Calculated properties

When Pd2Cu3Zn4In (P4/mmm, No. 123) is calculated with r2SCAN meta-GGA, the calculated band gap is 0.00 eV. We ran DFT (PBE) on MgOsGa2 (P42/mnm, No. 136) and found that its calculated band gap is 0.00 eV. When KMg4BiAs2 (P4/mmm, No. 123) is calculated with HSE06 hybrid DFT, the calculated band gap is 1.15 eV. We ran r2SCAN meta-GGA on LaRhAlSi (Cmcm, No. 63) and found that its calculated band gap is 0.00 eV.